| compound | symmetry | functional | average volume per atom [Å³/atom] |
|---|---|---|---|
| Hf₃Te₂ | I4/mmm | r²SCAN+D3(BJ) | 24.7 |